At the HSE06 level, a Si vacancy with added H near the interface of HfO2 on Si(001) (3.1 Å into the Si from interface 1, the upper (001) face of Si against HfO2) (remark: one site in one model; includes a wider rearrangement of the stack; the carrier is trapped on other atoms nearby; the passivant doesn't stay bonded at the defect; the defect moves or rebonds away from this site; its depth differs with its charge; not checked against measurements) shows a detachment energy of hydrogen as a free atom, with the charge state staying at +1 of 2.75 eV.

At the HISS level, an O dangling bond (backed by one Ge) with added H near the interface of GeO2 on Ge(111) (5.3 Å into the amorphous GeO2 from interface 2) (remark: one site in one model; a lower structure may be missing; not checked against measurements) shows a detachment energy of hydrogen as a free atom, with the charge state staying at 0 of 5.45 eV, a binding energy relative to an isolated H atom with the Fermi level at the Ge valence band maximum (positive = bound) of 5.20 eV, a BE relative to gas-phase atomic H (E_F = (E_C + E_V)/2 of Ge, positive = favorable binding) of 4.73 eV and a binding energy relative to an isolated H atom with the Fermi level at the Ge conduction band minimum (positive = bound) of 4.27 eV.